{"compound": "Rb2I2Br3Cl", "space_group": "R3m, rhombohedral", "method": "DFT (PBEsol)", "compression modulus [GPa]": 10}
{"compound": "Cd2Fe3Si", "space_group": "R-3m", "system": "+2.4% biaxial strain in the (0001) plane", "method": "mBEEF", "remark": "doubtful", "total energy per atom referenced to zero strain [meV atom⁻¹]": 9.190}